Computed values

uncovered TiN(100) substrate, one impact of a neutral 25 eV Xe atom, incident along the normal, on a line that passes 1.08 Å from N at the top and 1.12 Å from Ti 0.2 Å below the top, slab at 0 K, depths below the host's highest atom, negative above it by r2SCAN molecular dynamics (remark: one trajectory, not a mean) → kinetic energy of the target slab 292.7 fs into the simulation 5.39 eV
Ta (Im-3m), randomly placed Cu atoms on Ta sites, 12.0 per 100 lattice sites by DFT (PBEsol) → root mean square deviation (RMSD) of atomic positions from the lattice sites 0.08 Å, maximum principal strain relative to the perfect crystal at equal volume, in any cell, ±2 percentage points 0.8 %
Ga3AlP4 (P-43m), Co on Al's site, an ordered alloy, with the pure elements as reservoirs by r2SCAN with HSE06 band edges (remark: not checked against measurements) → formation energy for EF in the middle of the band gap 1.65 eV, preferred defect charge q with the electron chemical potential at mid-gap -1 e
corundum (aluminum(III) oxide), (Hf_{Al}–Va_{O}) defect complex, charge 0, spin 1/2, about C1 symmetry, nucleus: Al with 5 O at 1.85 to 2.00 Å, 3.15 Å from the atom with the most spin by hybrid DFT (HSE06) (remark: the isotropic part lacks core polarization) → ²⁷Al isotropic hyperfine coupling constant -49.8 MHz, axial part b of the aluminum-27 hyperfine interaction (A∥ = A_iso + 2b) -2.29 MHz
Al7BN8 (Cm), Ti_{i} defect, an ordered alloy by hybrid DFT (HSE06) (remark: the guest may have taken a host atom's site) → minimum Ti–N interatomic distance in charge state +2 1.94 Å, minimum Ti–N interatomic distance in charge state +1 2.06 Å
dititanium nitride (P42/mnm), S_{i} defect, S takes a site of N and pushes that atom out, under 1 bar each of H2S and H2, if no compound forms by PBEsol on rescaled r2SCAN geometries (remark: not checked against measurements; the lowest interstitial has a host atom off its site, which may take a high barrier to reach; in the undisturbed crystal it would dissolve less, bind to vacancies more strongly and perhaps move faster; beyond the dilute limit, so only a formal value) → log₁₀ solubility of S (S/host atomic ratio) at 100 °C -1.7
amorphous In-Ga-Zn oxide (In:Ga:Zn = 3:1:2), O atom (neighbours Zn at 1.95 Å (which has 4 O), Zn at 2.14 Å (4 O), In at 2.16 Å (5 O), In at 2.25 Å (5 O); 2.63 Å from the defect) at an O vacancy (charge 0; the missing O was bonded to 1 In and 3 Zn; nearest metals In at 1.7 Å, Zn at 2.0 Å, Zn at 2.3 Å, Zn at 2.5 Å and Zn at 3.4 Å), 1 eV broadening, energy scale calibrated to ZnO's measured peak by r2SCAN with a full core hole (remark: such values missed their lab check; a learned potential made the glass; it may ionize in a larger cell) → O K-edge XANES onset energy at σ = 0.25 Mb 531.03 eV, spectral centroid Ec of the oxygen K-edge absorption in the range 528 to 548 eV 538.37 eV, E_peak (O K-edge XAS, peak 1 of 3) 533.5 eV, position of the 2nd of 3 oxygen K-edge absorption peaks 535.7 eV, photon energy at the 3rd of 3 O K-edge absorption maxima 538.8 eV
rutile (titanium(IV) oxide), Os_{Ti} defect, net spin 1 μB at charge -1 and 0 μB at charge -2 by HISS (remark: the spin is unsure; a lower electronic state was found; depends on the cell's size; such values missed their lab check) → vertical photoionisation energy for electron release from charge state -2 0.93 eV
reaction RuCp2* → Ru(Cp)* + (Cp)* on Ru(0001) precovered with 10.1 O per nm², 1.59 nm² cell by r2SCAN+rVV10//rev-vdW-DF2 (remark: the same calculation in rev-vdW-DF2 missed its lab check on clean surfaces' barriers; DFT didn't follow the whole path) → activation energy from the adsorbed reactant 2.19 eV
regular Si–O bond near the SiO2/4H-SiC interface on the polar faces, model 3, 0.2 Å into the amorphous SiO2 from interface 1, the Si face, (0001), of 4H-SiC against SiO2, total charge 0, reaction: Si-O + H2O → Si-OH + H-O by RPBE (remark: one path at one site in one model; not checked against measurements) → energy difference between final and initial states, E_f − Ei -0.34 eV
(110)-oriented silicon in which every top surface atom carries one F atom, etch step (*Si)(*SiF)SiF2 + H(g) → (*SiF)SiHF2 + *Si• (H• breaking the Si-Si back bond; once the site has reacted with 1 F2), 1.25 nm² cell by r2SCAN+rVV10 → newly formed Si–H bond distance in the product state 1.47 Å
a-InGaZnO4 with 6.9 surface OH sites per nm², band of the bend of OH bonded to Ga and In (the lower in wavenumber of 2 such; one mode per cell) at the reacting site after the step O-SiH2(NHtBu)* + H2O → O-SiH2(OH)* + tBuNH2 (earlier: SiH2(NHtBu)2 binds at O-H and loses NHtBu as tBuNH2), 1.2 nm² cell by rev-vdW-DF2 (remark: such values missed their lab check in r2SCAN+rVV10; one small patch, and a learned potential made the glass; the product may have lower forms) → ν̃_harm 460 cm-1
β-Si3N4(0001) surface terminated with 6.0 NH2 and 6.0 NH per nm², band of the antisymmetric N-H stretch of hydrogen-bonded NH2 bonded to Hf and Si (one mode per cell) at the reacting site before the step N-H* + N-HfCl3* → (N)2HfCl2* + HCl (earlier: HfCl4 binds at N-H and loses Cl as HCl), 1.5 nm² cell by r2SCAN+rVV10 (remark: such values missed their lab check in r2SCAN+rVV10) → ν̃_harm 3467 cm-1, harmonic vibrational frequency upon H-to-D isotopic substitution 2549 cm-1
amorphous Ga-Zn-O with Ga:Zn = 2:1, O atom (of a hydroxyl; neighbours Ga at 1.84 Å (which has 4 O), Zn at 2.00 Å (4 O); H at 0.973 Å; 0.97 Å from the defect) at interstitial H (charge +1; as a hydroxyl; nearest metals Ga at 2.5 Å, Zn at 2.6 Å, Ga at 3.2 Å, Zn at 3.3 Å and Ga at 3.3 Å) by HSE06 on r2SCAN geometries (remark: such values missed their lab check; a learned potential made the glass; includes a lasting rearrangement of the glass; the sign means little, as η is near 1) → ¹⁷O NMR quadrupolar coupling parameter C_Q 7.42 MHz, quadrupole asymmetry parameter η 0.87
Ti-doped t-Hf0.75Zr0.25O2 (P42/nmc, 6.25% Ti on cation sites), stress-free, one quasi-random Hf23Zr7Ti2O64 cell by DFT (PBEsol) (remark: not checked against measurements) → shortest edge length of the pseudo-cubic unit cell 5.050 Å, intermediate pseudocubic lattice constant 5.050 Å, pseudocubic long-axis length 5.181 Å
a shorted capacitor of wurtzite Al0.67Sc0.33N (0001) between Ti-ended TiN(111) electrodes, 8 cation planes thick, ordered alloy with zigzag chains of the rarer cation, rock-salt TiN strained to fit the film, single domain, with Ga in place of all the outermost cations at its top interface by LDA on r2SCAN+rVV10 geometries (remark: not checked against measurements; the electrode is strained by up to 5.6%; an interface reacted; carriers spilled into the film in r2SCAN+rVV10, so barriers and fields reflect a pinned band edge, not the interface) → ferroelectric modulation of the two-interface mean electron barrier (P↑ minus P↓) -0.07 eV
H interstitial in amorphous In-Hf-O (In:Hf = 5:1), 155-atom sample no. 2, Fermi level at the conduction band minimum, against ½H2 by DD-PBE0 (remark: a learned potential made the glass; the activation energy is too high, to judge by measurements on In-Ga-Zn oxides) → sum of the lowest formation energy and the long-range migration barrier, charge +1 0.61 eV
CH3O on acac-precovered Mo(321) (1.8 acac/nm²), 1.67 nm² cell, acac: acetylacetonate by RPBE//rev-vdW-DF2 (remark: the same calculation in rev-vdW-DF2 missed its lab check on clean surfaces; the layer has a lower arrangement that the search missed) → formation energy relative to CH4(g), H2O(g) and H2(g) -0.12 eV
quartz (silicon(IV) oxide) (P3221), (Hf_{Si}–Cu_{i}) defect complex, in its lowest form at each charge by DFT (r2SCAN) (remark: the supercell may bias an open shell's anisotropy; not checked against measurements) → rate of change of the formation energy with equibiaxial tensile strain in (001), charge +2, Fermi level at the top of the valence band -97 meV/%, strain sensitivity of the defect formation energy under [100] uniaxial tensile stress, signed minimum over orientations (q = +2, Fermi level at VBM) -128 meV/%, strain coefficient of the formation energy (tension positive) for uniaxial loading along [100] with free lateral relaxation, most positive over orientations, charge +2, Fermi level at EV 30 meV/%
the reaction Al(CH3)3* + RhCl(CO)2* → Al(CH3)3Cl* + Rh(CO)2* on Rh(100) by harmonic transition-state theory on RPBE//rev-vdW-DF2 (remark: DFT didn't follow the whole path) → log10 k_fwd (s⁻¹ per site, unit coverages) at 200 °C 10.8, log10 k_fwd (s⁻¹ per site, unit coverages) at 300 °C 11.0, log10 k_fwd (s⁻¹ per site, unit coverages) at 400 °C 11.1, log10 of the reverse rate coefficient in s⁻¹ per surface site at 300 °C, for unit coverages of the reacting species 11.3
aqueous cleavage of the Si-N bond of SiCl(OH)2-NHSiH3 (a cluster model of nitride with leftover Cl) by HO2⁻ (keeping its O-O bond), 3 further explicit waters, etchant at 1 mol/L, associative path by ωB97M-V/SMD//B3LYP-D4 (remark: this method missed its lab check) → ΔG(INT3, adduct) vs. separated reactants at 25 °C 7.1 kJ mol⁻¹, free energy of the Si–N bond-breaking transition state TS4 relative to the isolated reactants at 25 °C 10.1 kJ mol⁻¹, free energy of the product complex with respect to the isolated reactants at 25 °C -31.2 kJ mol⁻¹
clean Pd(111), B atom (in B2H5; bonded to 3 H and B, and to 2 Pd of the surface; one of 2 alike) of reacted B2H6 (split into B2H5 (on Pd) and H (on Pd)), coverage 0.95 per nm² by r2SCAN+rVV10 (remark: other products may be lower) → smallest bonded B–H distance 1.21 Å, longest B-H bond distance 1.33 Å, boron–boron bond length 1.87 Å, distance from B to the nearest surface Pd atom 2.16 Å, length of the longest bond from boron to surface palladium 2.22 Å, height h above the top non-H atom of the adsorbate-free slab 1.7 Å
(-111)-oriented monoclinic HfO2 after surface hydroxylation (2.3 × 10¹⁴ terminal and 2.3 × 10¹⁴ bridging OH groups/cm²), N atom (in C9H23HfN3; bonded to 2 C and Hf, and to Hf of the surface; one of 2 alike) of the adsorbed product of the step O-Hf(NEtMe)3* + O → O-Hf(NEtMe)2(NMeCHMe)* + OH (earlier: Hf(NEtMe)4 binds at O-H and loses NEtMe as HNEtMe), coverage 0.76 per nm² by r2SCAN ΔSCF on r2SCAN+rVV10 geometries (remark: its lab check passed, but had no case like this; the product may have lower forms) → binding energy Eb of the nitrogen 1s level with respect to the vacuum level of the surface without adsorbates (calibrated to one measured line) 402.94 eV
Ge(100)-(2×1) slab fully Cl-capped at the dimers, one Cl per dimer atom, etch step Br(g) → Br (on the site's own Ge), with none of the surface's bonds parted (the first reaction of Br• near the Ge-Ge dimer bond of (*Ge)2(*GeCl)GeCl), 1.28 nm² cell by RPBE//r2SCAN+rVV10 (remark: not checked against measurements; without the halogen atom's spin-orbit coupling) → adsorption energy before reaction (negative if bound) -0.01 eV
amorphous Ga-Zn-O with Ga:Zn = 5:1, O atom (bonded to 2 Ga and 1 Zn; 3.29 Å from the defect) at interstitial H (charge +1; as a hydroxyl; nearest metals Ga at 2.4 Å, Ga at 2.4 Å, Ga at 2.6 Å, Zn at 2.7 Å and Zn at 3.1 Å) by DFT (r2SCAN) (remark: not checked against measurements; a learned potential made the glass; without the cell's charged background, about 0.2 eV higher per unit of positive charge; with the core hole its sign may differ) → O 1s binding energy shift without final-state effects, relative to the O average in the defect-free film -0.40 eV, initial-state O 1s core-level binding energy shift relative to the same atom in the defect-free structure -0.13 eV
InAs:Sn (F-43m, N_Sn = 2.8×10²⁰ cm⁻³, 1.56% of As sites), periodic array of neutral dopants, at the undoped r2SCAN+rVV10 lattice, no spin-orbit coupling by LAK on r2SCAN geometries (remark: not checked against measurements; its carriers are neither clearly free nor bound) → shift of the conduction band minimum on doping, referenced to the host atomic cores 0.045 eV, retained spectral weight at the conduction band minimum (CBM) 98 %, fraction of the conduction band edge state on tin 0.5 %, CBM spin splitting (minority − majority) 0.002 eV
adsorbate layer of CH3 on NiAl(100) with Al termination, 1.0 nm² cell by rev-vdW-DF2 (remark: not checked against measurements) → adsorption energy per adsorbate averaged over the adlayer, 1.0 per square nanometre, negative if bound -2.71 eV, adsorption energy per adsorbate averaged over the adlayer, 6.0 per square nanometre, negative if bound -2.64 eV, adsorption energy per adsorbate averaged over the adlayer, 7.0 per square nanometre, negative if bound -2.59 eV, adsorption energy per adsorbate averaged over the adlayer, 8.0 per square nanometre, negative if bound -2.54 eV, adsorption energy per adsorbate averaged over the adlayer, 9.0 per square nanometre, negative if bound -2.47 eV, adsorption energy per adsorbate averaged over the adlayer, 10.0 per square nanometre, negative if bound -2.30 eV
HF-induced Mo–N bond rupture in the oxidized molybdenum nitride surface model MoO2(OH)-NHMoO2OH under aqueous conditions, 3 further explicit waters, etchant at 1 mol/L, a path on which the metal first binds the new group by ωB97M-V/SMD//B3LYP-D4 (remark: this method missed its lab check; includes the metal's uptake of water; the metal may hold too few waters; forms with a further bridge, which can be much lower, were left out) → electronic energy of the reactant complex relative to the isolated reactants -85.5 kJ mol⁻¹, electronic energy of the first transition state (Mo–F bond formation with hydrogen transfer) with respect to the isolated reactants -73.4 kJ mol⁻¹, electronic energy of the intermediate (bond intact, new non-water ligand on the metal) relative to separated reactants -116.9 kJ mol⁻¹, Eel(TS2, Mo–N cleavage) − Eel(separated reactants) -83.4 kJ mol⁻¹, relative electronic energy of the product complex (separated reactants set to zero) -170.5 kJ mol⁻¹
ditantalum silicide (I4/mcm), self-supporting film (orientation (101), thickness 1.76 nm), 27 atomic layers, both faces Ta-terminated and cut 0.34 Å above the next Si layer, 300 K, current along [010] by PBEsol + non-self-consistent spin-orbit coupling on rescaled r2SCAN geometries (remark: not checked against measurements) → ballistic conductance per unit width at E − EF = -0.2 eV 4.24 G₀/nm, ballistic conductance per unit width at E − EF = -0.1 eV 4.29 G₀/nm, ballistic conductance per unit width at E − EF = +0.1 eV 3.72 G₀/nm, ballistic conductance per unit width at E − EF = +0.2 eV 3.99 G₀/nm
monolayer MoS2 capped with amorphous SiO2, O atom (bonded to 2 Si at 1.62 to 1.65 Å with an angle of 119°; 2.7 Å from the defect's centre; 6.0 Å into the amorphous SiO2 from the other interface) at an O vacancy (charge 0; 7.6 Å into the amorphous SiO2 from the interface) in a stack by PBEsol ΔSCF on HSE06+D3(BJ) geometries (remark: atoms' shifts narrowly missed their lab check; one small model of the interface) → defect-induced shift in the O 1s binding energy of the same atom -0.34 eV, O 1s chemical shift due to initial-state effects, relative to the same atom in the defect-free system -0.07 eV, final-state contribution to the O 1s core-level shift relative to the same atom without the defect -0.27 eV
amorphous mixed oxide of indium, gallium and zinc in the atomic proportions 3:2:1, In atom (bonded to 6 O; 3.77 Å from the defect) at an O vacancy holding one H (charge -1; as H on metal; the missing O was bonded to 1 In, 1 Ga and 2 Zn; nearest metals Ga at 1.8 Å, Zn at 1.8 Å, In at 2.4 Å, Zn at 2.4 Å and Ga at 2.6 Å) by DFT (r2SCAN) (remark: such values missed their lab check, which had only other elements; a learned potential made the glass; it may ionize in a larger cell; metals trap two of the electrons, and in HSE06 such forms are almost never as stable as charge +1) → indium-115 quadrupolar coupling C_Q 256 MHz, quadrupole asymmetry parameter η 0.81
amorphous mixed oxide of indium, gallium and zinc in the atomic proportions 1:3:6, O atom (bonded to 2 In and 1 Ga at 1.84 to 2.16 Å), defect-free, quenched sample 5 by DFT (r2SCAN) (remark: such values missed their lab check; a learned potential made the glass) → ¹⁷O NMR quadrupolar coupling parameter C_Q 2.90 MHz, quadrupole asymmetry parameter η 0.68